{"formula": "MgAs2Cl2", "sg": "P-3m1", "xc": "r²SCAN+rVV10", "elastic shear modulus [GPa]": 16, "Young's modulus [GPa]": 40}
{"formula": "triclinic Rb2Hf3O6(O2)", "sg": "P-1", "xc": "HSE06", "remark": "without LO-TO splitting", "ω_max(Γ) [cm-1]": 964}
{"formula": "Bi2SnS4", "sg": "R-3m", "xc": "HSE06, with r²SCAN's spin-orbit correction", "calculated photodiode E_g [eV]": 0.39}
{"formula": "rhombohedral Hf2Zr2CN3", "sg": "R-3m", "xc": "r²SCAN, from the optical spectrum", "free-carrier plasma energy [eV]": 6.93}
{"formula": "orthorhombic Y2Ge3", "sg": "Immm", "xc": "r2SCAN", "elastic shear modulus [GPa]": 51, "Young's modulus [GPa]": 126}
{"formula": "(110)-oriented tetragonal Mg2TeS surface", "sg": "I-42d", "xc": "r²SCAN+rVV10", "surface energy σ [J/m²]": 0.59}
{"formula": "tetragonal TiSiTe", "sg": "P4/nmm", "case": "spin-orbit: if heavy", "xc": "the Boltzmann equation for a metal (r²SCAN, scaled by Ziman's formula, with PBEsol's spin-orbit correction)", "electrical resistivity due to phonon scattering at 77 K in the Ziman approximation, using r2SCAN with any correction for spin-orbit interaction [micro-ohm cm]": 2.17}
{"formula": "orthorhombic MnTaNbO6", "sg": "P21212", "xc": "HSE06, on the structure from r²SCAN+U", "optical dielectric constant": 4.62}
{"formula": "(110)-oriented cubic Ga4SnS4 surface", "sg": "Pa-3", "xc": "r2SCAN", "surface energy σ [J/m²]": 0.70}
{"formula": "spinel MgGa2O4", "sg": "Fd-3m", "xc": "GW (G0W0@r²SCAN)", "calculated bandgap [eV]": 6.01}
{"formula": "cubic TlRaO3", "sg": "Pm-3m", "xc": "r²SCAN, quasi-harmonic to first order", "direction-averaged linear expansion coefficient α_L(300 K) computed with the r2SCAN functional [×10⁻⁶ K⁻¹]": 18.8, "thermodynamic Gruneisen parameter γ_th at room temperature from the r2SCAN meta-GGA": 2.42, "(∂P/∂T)_V at room temperature (r2SCAN) [MPa/K]": 5.58}
{"formula": "trigonal DyTaN2Se", "sg": "P3m1", "xc": "r2SCAN", "formation energy from the elements [eV atom⁻¹]": -1.56}
{"formula": "orthorhombic BaCaHgSb2", "sg": "Cmc21", "xc": "r²SCAN+rVV10", "density [g cm⁻³]": 6.11, "energy relative to competing phases [meV/atom]": 86, "atomisation energy per atom [eV atom⁻¹]": 3.07}
{"formula": "tetragonal Mg16Cr3S19", "sg": "I4/mmm", "xc": "r2SCAN", "remark": "the magnetic order is undecided", "magnetic moment [μB per atom]": 0.11}
{"formula": "Mo4N2H", "sg": "P-3m1", "xc": "r2SCAN", "density [g cm⁻³]": 9.36, "energy relative to competing phases [meV/atom]": 8, "atomisation energy per atom [eV atom⁻¹]": 5.27, "total density of states (TDOS) at E_F [per eV per atom]": 0.35}
{"formula": "Na2CuTiO4", "sg": "P-1", "xc": "r²SCAN+U", "remark": "without LO-TO splitting", "ω_max(Γ) [cm-1]": 656}